DFT results

With ensemble Monte Carlo (on r²SCAN's valleys corrected by HSE06, with an input set by hand), we obtain for AlGeTe [R-3m] (bands: hse06, direction: fastest, kelvin: 300, field: 20, length: 50, height: 0.01) (remark: with an input chosen by hand) a μ_e along the field (Monte Carlo) of 560 cm²/(V s).
Calculations on defect chalcopyrite CdGa2Te4 (bands: r2scan, direction: fastest, kelvin: 300, field: 20, length: 50) with Monte Carlo on r²SCAN's valleys yield a μ_e along the field (Monte Carlo) of 180 cm²/(V s).
Calculations on CsKSe3 [Cmc2_1] (bands: hse06, direction: fastest, kelvin: 300, field: 58, length: 50) with ensemble Monte Carlo (on r²SCAN's valleys corrected by HSE06) yield a μ_e along the field (Monte Carlo) of 66 cm²/(V s).
Calculations on pyrite-type ZnSe2 (bands: hse06, direction: fastest, kelvin: 300, field: 100, length: 50, deformation: 0.5) with ensemble Monte Carlo (on r²SCAN's valleys corrected by HSE06, with an input set by hand) (remark: with an input chosen by hand, with couplings borrowed from higher states) yield a μ_e along the field (Monte Carlo) of 95 cm²/(V s).
Calculations on ScInTe3 [R3m] (bands: hse06, direction: fastest, kelvin: 300, field: 100, length: 50) with ensemble Monte Carlo (on r²SCAN's valleys corrected by HSE06) yield a μ_e along the field (Monte Carlo) of 110 cm²/(V s).
With ensemble Monte Carlo (on r²SCAN's valleys corrected by HSE06), we obtain for Sr3Al2O6 [I4/mmm] a μ_e along the field (Monte Carlo) of 63 cm²/(V s), a mean electron energy ⟨E⟩ (F = 20 kV/cm) of 0.042 eV, an average electron velocity over the first 50 nm at 20 kV/cm of 0.11 10⁷ cm/s and an electron drift velocity under an applied field of 20 kV/cm of 0.119 10⁷ cm/s.
Calculations on Y2ScN3 [P-3m1] with ensemble Monte Carlo (on r²SCAN's valleys corrected by HSE06) (remark: with imaginary phonons left out) yield a μ_e along the field (Monte Carlo) of 850 cm²/(V s) and an average electron velocity over the first 50 nm at 300 kV/cm of 3.29 10⁷ cm/s.
Calculations on HgBeTe2 [I-42d] (bands: hse06, direction: fastest, kelvin: 300, field: 100, length: 50, height: 0.078) with ensemble Monte Carlo (on r²SCAN's valleys corrected by HSE06, with an input set by hand) (remark: with an input chosen by hand) yield a μ_e along the field (Monte Carlo) of 370 cm²/(V s).
Calculations on Zn4BeS5 [I-4] (bands: hse06, direction: fastest, kelvin: 300, field: 100, length: 50) with ensemble Monte Carlo (on r²SCAN's valleys corrected by HSE06) yield a μ_e along the field (Monte Carlo) of 430 cm²/(V s).
Calculations on Cs2SiS3 [C2/m] with ensemble Monte Carlo (on r²SCAN's valleys corrected by HSE06) yield a μ_e along the field (Monte Carlo) of 12 cm²/(V s), a mean electron energy ⟨E⟩ (F = 100 kV/cm) of 0.045 eV, an average electron velocity over the first 50 nm at 100 kV/cm of 0.111 10⁷ cm/s and an electron drift velocity under an applied field of 100 kV/cm of 0.11 10⁷ cm/s.
Calculations on Al4SbAs3 [P-43m] (bands: hse06, direction: fastest, kelvin: 300, field: 100, length: 50, deformation: 0.5) with ensemble Monte Carlo (on r²SCAN's valleys corrected by HSE06, with an input set by hand) (remark: with an input chosen by hand) yield a μ_e along the field (Monte Carlo) of 1700 cm²/(V s).
With ensemble Monte Carlo (on r²SCAN's valleys corrected by HSE06), we obtain for CsCuZrS3 [Cmcm] (remark: with couplings borrowed from higher states) a μ_e along the field (Monte Carlo) of 46 cm²/(V s), a mean electron energy ⟨E⟩ (F = 100 kV/cm) of 0.0446 eV, an average electron velocity over the first 50 nm at 100 kV/cm of 0.42 10⁷ cm/s and an electron drift velocity under an applied field of 100 kV/cm of 0.43 10⁷ cm/s.
Calculations on Sr2HfS4 [Pbam] with ensemble Monte Carlo (on r²SCAN's valleys corrected by HSE06) yield a μ_e along the field (Monte Carlo) of 42 cm²/(V s), a mean electron energy ⟨E⟩ (F = 20 kV/cm) of 0.043 eV, an average electron velocity over the first 50 nm at 20 kV/cm of 0.08 10⁷ cm/s and an electron drift velocity under an applied field of 20 kV/cm of 0.083 10⁷ cm/s.
With ensemble Monte Carlo (on r²SCAN's valleys corrected by HSE06), we obtain for Cu2BeGeS4 [I-4] (bands: hse06, direction: fastest, kelvin: 300, field: 100, length: 50) a μ_e along the field (Monte Carlo) of 180 cm²/(V s).
Calculations on Cu3TaTe2Se2 [Cmm2] (bands: hse06, direction: fastest, kelvin: 300, field: 100, length: 50, mass: 1.1) with ensemble Monte Carlo (on r²SCAN's valleys corrected by HSE06, with an input set by hand) (remark: with an input chosen by hand) yield a μ_e along the field (Monte Carlo) of 29 cm²/(V s).
With ensemble Monte Carlo (on r²SCAN's valleys corrected by HSE06), we obtain for CaAl2O4 [P2_1/m] a μ_e along the field (Monte Carlo) of 20 cm²/(V s), a mean electron energy ⟨E⟩ (F = 300 kV/cm) of 0.048 eV, an average electron velocity over the first 50 nm at 300 kV/cm of 0.407 10⁷ cm/s and an electron drift velocity under an applied field of 300 kV/cm of 0.41 10⁷ cm/s.